1. AgBrCl (space group Cm, no. 8): DFT-r2SCAN (remark: doubtful: it includes the strain energy of another functional's geometry) formation energy -0.47 eV per atom
2. Mg2CuInS4 (space group I-42m): PET-OMat-S (machine-learned potential) formation energy -0.95 eV per atom
3. Ba<sub>2</sub>YInAg<sub>2</sub>S<sub>2</sub>Se<sub>4</sub> (space group C2/m, no. 12): MS0 (remark: doubtful: it includes the strain energy of another functional's geometry) formation energy -1.36 eV per atom
4. LaAg3Al (space group I4mm): OFR2 (remark: doubtful: it includes the strain energy of another functional's geometry) formation energy -0.24 eV per atom
5. MgLa<sub>3</sub>Zn<sub>4</sub> (space group R-3m, no. 166): DFT-PBEsol formation energy -0.24 eV per atom
6. Pd2CuAl (space group I4/mmm): r2SCAN+D3(BJ)-ATM formation energy -0.64 eV per atom
7. Hf<sub>2</sub>Au<sub>2</sub>In (space group P4<sub>2</sub>/mnm, no. 136): DFT-PBEsol formation energy -0.51 eV per atom
8. W<sub>2</sub>RuNi<sub>2</sub>Si<sub>4</sub> (space group P3m1, no. 156): DFT-HSE06 (remark: doubtful: it includes the strain energy of another functional's geometry) formation energy -0.08 eV per atom
9. MnAu<sub>6</sub>Ag<sub>2</sub> (space group C2/m, no. 12): DFT (LDA) (remark: doubtful: it includes the strain energy of another functional's geometry) formation energy 0.00 eV per atom
10. Co3GaAl2In (space group C2/m): SevenNet-l3i5 (machine-learned potential) formation energy -0.34 eV per atom
11. GaPOS<sub>3</sub> (space group P1, no. 1): DFT-PBEsol formation energy -0.83 eV per atom
12. LiAuC2 (space group P-6m2): DFT-HSE06 (remark: doubtful: two programs disagree under PBEsol) formation energy 0.19 eV per atom
13. Sn5As4P (space group I4/mmm): BEEF-vdW (remark: doubtful: it includes the strain energy of another functional's geometry) formation energy 0.01 eV per atom
14. Ca<sub>4</sub>CdCu<sub>3</sub>O<sub>8</sub> (space group I4/mmm, no. 139): DFT-PBEsol formation energy -1.83 eV per atom
15. Sc<sub>3</sub>Pd<sub>2</sub>In<sub>3</sub> (space group P-62m, no. 189): r2SCAN+rVV10+SOC (remark: doubtful: it includes the strain energy of another functional's geometry) formation energy -0.79 eV per atom
16. YIrZn (space group Cmcm): DFT-r2SCAN formation energy -0.74 eV per atom
17. CuAgAu<sub>2</sub>O<sub>4</sub> (space group P2<sub>1</sub>/m, no. 11): BEEF-vdW (remark: doubtful: it includes the strain energy of another functional's geometry) formation energy -0.11 eV per atom
18. PdAgZn2 (space group P4/mmm): vdW-DF2 (remark: doubtful: it includes the strain energy of another functional's geometry) formation energy -0.16 eV per atom
19. GeBiTe<sub>3</sub> (space group C2/m, no. 12): DFT-r2SCAN (remark: doubtful: it includes the strain energy of another functional's geometry) formation energy -0.07 eV per atom
20. BeHg<sub>3</sub>S<sub>4</sub> (space group I-42m, no. 121): PET-OMat-S (machine-learned potential) formation energy -0.33 eV per atom
21. K3HSe2O8 (space group C2/m): MACE-MPA-0 (machine-learned potential) formation energy -1.42 eV per atom
22. Rb<sub>2</sub>TeCl<sub>6</sub> (space group I4/m, no. 87): DFT-PBEsol formation energy -1.34 eV per atom [expt.: Rb2TeCl6 (Fm-3m): formation enthalpy = -1237 kJ/mol, or -1.425 eV/atom (single crystal, 298 K)]
23. La3Cu4P4O2 (space group I4/mmm): DFT-r2SCAN formation energy -1.57 eV per atom
24. InAl<sub>5</sub>Sb<sub>2</sub>As<sub>4</sub> (space group Pm, no. 6): DFT-r2SCAN formation energy -0.43 eV per atom